Calculated properties

Formula; Space group; Case; Theory; Lattice constant a [Å]; Lattice constant b [Å]; Lattice constant c [Å]; Mean distance from the doped site to its 6 nearest neighbours [Å]; Change in volume per atom [%]
YInO3; Pnma; Sb_In center, 1 in 8; HSE; 5.796; 8.233; 5.487; 2.251; 1.647